Simulation summary

LaMn2SiN (Cmcm), (100) surface, 3.8 Å film by PBEsol (remark: not the ground state) -> net moment 0.84 μB per atom
HfVS2Se2 (Pm, no. 6), sheet, 1 layer thick by vdW-DF2 -> net moment 0.18 μB per atom
Co6BSi2 (P-62m, no. 189) by MGGAC -> net moment 0.79 μB per atom
Fe5Pt2Pd2Ni (P4mm), (110) surface, 3.7 Å film by r2SCAN -> net moment 1.88 μB per atom
CrFe2Pd8 (C2/m), (100) surface, 13.2 Å film by r2SCAN (remark: not the ground state) -> net moment 1.15 μB per atom
Ga2V2O7 (C2/m), (010) surface, 12.8 Å film by r2SCAN -> net moment 0.18 μB per atom
RbCo2Se2 (I4/mmm, no. 139) by HSE06 -> net moment 0.99 μB per atom
Fe4GaAl5 (P4/mmm), (110) surface, 8.2 Å film by r2SCAN -> net moment 0.67 μB per atom
FeCo3Pd2 (P-3m1, no. 164) by r²SCAN+rVV10 -> net moment 1.54 μB per atom
CoAg2Al2 (Fmmm, no. 69) by WC -> net moment 0.33 μB per atom
AgCoF4 (Cmmm), (010) surface, 7.2 Å film by r2SCAN (remark: not the ground state) -> net moment 0.67 μB per atom
Fe8N (I4/mmm, no. 139) by OFR2 -> net moment 2.11 μB per atom [measured: saturation moment per atom = 2.7 μB (apparent average per Fe atom)]
CaMnFeC2 (Fdd2, no. 43) by TM -> net moment 0.14 μB per atom
UAsTe (P4/nmm, no. 129), (100) surface plane, 4.1 Å slab by LDA -> net moment 0.33 μB per atom
Pd4CoCu3O8 (R-3m, no. 166) by r2SCAN -> net moment 0.31 μB per atom
MnPSe4 (C2/m) by rVV10 -> net moment 0.37 μB per atom
HfZr5FeNi (Fmm2, no. 42) by SOGGA -> net moment 0.04 μB per atom
YMn3Ga4O12 (Im-3, no. 204) by mTASK (remark: not the ground state) -> net moment 0.60 μB per atom
Co3Pt4Cu (P4/mmm, no. 123), (110) surface plane, 3.8 Å slab by HSE06 (remark: doubtful: the cells may be in different spin or electronic states, so their differences needn't come from the stated change) -> net moment 1.09 μB per atom
MoAlCu4 (C2) by v2-sregTM -> net moment 0.11 μB per atom
Mn2Pd3 (I4/mmm, no. 139) by PBEsol+SOC (remark: not the ground state) -> net moment 1.80 μB per atom
TiBrClI (P21/m) by LDA (remark: doubtful: the cell's symmetry or starting geometry may have kept it from a lower structure) -> net moment 0.03 μB per atom
MnAsSe, (001) film, film thickness ~8 Å, plane indexed on the ordered lattice, P replacing the outermost As atoms by HSE06 -> net moment 0.89 μB per atom
BaSrZrMnO6 (F-43m, no. 216) by WC (remark: not the ground state) -> net moment 0.30 μB per atom
CrAl4, (101) film, about 12 Å thick ({215} on the underlying tetragonal axes), with Ga for the outermost Al by rMS-RPBEl -> net moment 0.30 μB per atom
BaFeCuGa5 (C2/m) by MGGAC -> net moment 0.25 μB per atom
CoSb2O6 (P-31m), (10-11) surface, 9.4 Å film by PBEsol (remark: not the ground state) -> net moment 0.34 μB per atom
Hf3VS4Se4 (Pm), sheet, 2 layers by rVV10 -> net moment 0.09 μB per atom
ZrMn6AlIn3Sn2 (P-6m2) by PBEsol -> net moment 0.94 μB per atom
Mn2CuAs2O8 (P-1, no. 2), (001) surface plane, 6.2 Å slab by HSE12 -> net moment 0.85 μB per atom
CoSeBr (Pmmn) by r2SCAN -> net moment 0.02 μB per atom
RhCo4Pt3 (C2/m) by WC -> net moment 1.11 μB per atom